Calculated properties

crystal	theory	remark	log10 of the number of compensating elementary charges per cm³
crystal of WS$_{2}$ grown at anion share 0.8 and a temperature of 800 °C, with niobium doping of 10^20.7 per cm³	r2SCAN	an upper limit	12